First-principles data

orthorhombic Al<sub>4</sub>PAs<sub>3</sub> (Pmm2) (biaxially strained by +3% in the (001) plane) was studied in HSE06@PBE, where its computed band gap equals 1.8 eV. tetragonal Sc<sub>2</sub>MnS<sub>4</sub>Cl<sub>2</sub> (I4/mmm) was studied in DFT-LDA, where its density of states within about 0.2 eV of the Fermi level equals 0.494 states/eV per atom, its spin polarisation near the Fermi level equals 86.86 % and its largest spin moment on one atom equals 3.607 μB. Within PET-OMAD-S (machine-learned potential), AgLiS (Pnma) is found to have an elastic Debye temperature of 204.9 K. tetragonal Cu<sub>2</sub>Fe<sub>2</sub>O<sub>3</sub> (I4<sub>1</sub>/amd) was studied in PBE+U, where its lattice constant a equals 6.091 Å and its lattice constant c equals 10.11 Å. Within revTPSS, hexagonal MnFe<sub>2</sub>Co (P-6m2) (remark: doubtful) is found to have a computed band gap of 0.0 eV. monoclinic Mg<sub>2</sub>ZnCl<sub>6</sub> (C2/m) (biaxially strained by -1% in the (100) plane) was studied in PBE+D3(BJ), where its lowest optical phonon at the zone centre (negative if imaginary) equals 81.63 cm⁻¹, its mean electronic relative permittivity equals 3.130 and its long-wavelength refractive index (mean over directions) equals 1.769. B1 PbSe (biaxially strained by -1% in the (001) plane) was studied in GGA-PBEsol (remark: without LO-TO splitting), where its highest zone-center phonon frequency equals 76 cm-1. Measurements on unstrained PbSe (NaCl type, Fm-3m) find a zone-centre TO phonon of 44 cm⁻¹ (77 K). Within GGA-PBE, rhombohedral AlGaF<sub>6</sub> (R-3) (under biaxial strain of +2.25% in the (0001) plane, other dimensions fixed) (remark: without LO-TO splitting) is found to have a highest zone-center phonon frequency of 653 cm-1. tetragonal RuWO<sub>5</sub> (P4/nmm) was studied in GGA-PBEsol, where its density equals 4.173 g/cm³, its mean distance to the nearest neighbour equals 1.810 Å, its lattice constant a equals 5.171 Å and its lattice constant c equals 10.86 Å. tetragonal MgSnS<sub>2</sub> (P4/mmm) was studied in revPBE, where its volume equals 22 Å³/atom. VPtS2Se2 (P-3m1) (+1.6% biaxial strain in the (0001) plane, other dimensions held) was studied in vdW-DF-cx, where its density of states within about 0.4 eV of the Fermi level equals 0.488 states/eV per atom, its spin polarisation near the Fermi level equals 73.34 % and its largest spin moment on one atom equals 1.344 μB. Within PBE+D3(BJ), monoclinic ScTaP<sub>2</sub>Cl<sub>2</sub> (P2/m) is found to have a volume of 20 Å³/atom. B20 NiSi (P2<sub>1</sub>3) (+2.4% [001] uniaxial strain, lateral dimensions fixed) was studied in optB88-vdW, where its computed band gap equals 0.0 eV. Measurements on unstrained NiSi (Pnma) find a band gap of 0 eV (metallic, no gap). rhombohedral Nb<sub>2</sub>MnCoSb<sub>2</sub> (R3m) was studied in GGA-PBE, where its formation energy equals -0.3 eV/atom. Within DFT-LDA, monoclinic TiTaSi<sub>4</sub> (P2<sub>1</sub>/m) is found to have a density of states within about 0.4 eV of the Fermi level of 0.402 states/eV per atom. Within GGA-PBE, orthorhombic HfNb<sub>3</sub>O<sub>8</sub> (Immm) (biaxially strained by +2.4% in the (010) plane) is found to have a density of states within about 0.4 eV of the Fermi level of 0.573 states/eV per atom, an energy relative to the unstrained cell of 20.97 meV/atom and a mean in-plane stress, positive in tension of 11.21 GPa. rhombohedral ScAlO<sub>3</sub> (R3m) (uniaxial [11-20] strain of +2%) was studied in DFT-LDA, where its computed band gap equals 4.0 eV. PbZnTe2 (I4/mcm) was studied in optB88-vdW (remark: doubtful: the gap is so narrow that the bands may be crossed or inverted), where its computed smallest direct gap equals 0.127 eV. Within PBE+SOC, tetragonal NaLiTe (P4/nmm) is found to have a lowest optical phonon at the zone centre (negative if imaginary) of 68.88 cm⁻¹. trigonal CdAl<sub>2</sub>HfO<sub>6</sub> (P-3m1) was studied in GGA-PBEsol, where its volume equals 11 Å³/atom. ScRh6C2S2 (Pm) was studied in GGA-PBEsol, where its volume equals 13 Å³/atom. monoclinic HfPtSe<sub>4</sub> (P2<sub>1</sub>/m) was studied in DFT-LDA, where its computed smallest direct gap equals 0.451 eV. Within GGA-PBEsol, Pb2HfTiO6 (I4mm) (at 2.5 GPa) is found to have a lowest optical phonon at the zone centre (negative if imaginary) of -43.83 cm⁻¹, a mean electronic relative permittivity of 6.952, a long-wavelength refractive index (mean over directions) of 2.637 and a birefringence (extraordinary less ordinary index) of -0.055. Within GGA-PBE, fluorite-type Al<sub>2</sub>Cu (biaxially strained by +1.5% in the (001) plane) (remark: without LO-TO splitting) is found to have a highest zone-center phonon frequency of 290 cm-1.